First-principles data

We ran HSE06 on La4O4S3 (Amm2) and found that its calculated electronic band gap is 3.43 eV.